Simulation summary

Crystal & Space group & Case & Functional & V/N [A^3/atom] \\
\hline
CoPt3Ni4 & Imm2 & -1% biaxial strain in the (100) plane & PET-OMat-S (machine-learned potential) & 12.6 \\
monoclinic IrRhSi2 & P21/m, monoclinic & - & OFR2 & 13.8 \\
cubic AuW3 & Pm-3n, cubic & +1.6% strain applied along the [111] axis & PBEsol & 15.9 \\
tetragonal As2NbSi2Ti & P4mm, tetragonal & - & PBEsol & 15.6 \\
tetragonal AlLaO & P4/nmm, tetragonal & +1% equibiaxial strain in (001) & PET-OMat-S (machine-learned potential) & 22.9 \\
In6S2OSe6 & Imm2 & - & PBEsol & 27.2 \\
orthorhombic Br2IV & Ama2, orthorhombic & ferromagnetic alignment & rev-vdW-DF2 & 29.8 \\
Hf3SiO & Cmcm & - & PBEsol & 15.4 \\